With HSE, we obtain for CrZn3Zr4(110) (No. 123) (4.6 Å thick) an E_vac − EF of 4.01 eV.

With HSE, we obtain for KLiNb2O6 (R3) (remark: doubtful) a theoretical band gap of 4.08 eV.